At the PBEsol on rescaled r²SCAN geometries level, the Ti-B pair (Ti on Ru's site and interstitial B) in Ru (ruthenium) (No. 194) (2.12 Å pair in a 96-site cell, 2 host atoms common to both first shells, B–Ru coordination number 5) (remark: not checked against measurements) shows a binding energy (positive for attraction) of 0.173 eV.
At the r2SCAN level, the B-O pair (interstitial B and interstitial O) in Mo (molybdenum) (No. 229) (108-site supercell, pair separation 3.54 Å, 1 common host neighbor, B coordinated by 6 Mo and O by 5 Mo) (remark: not checked against measurements; the interaction reaches far, so further shells and periodic images may matter) shows a binding energy (positive for attraction) of 0.472 eV.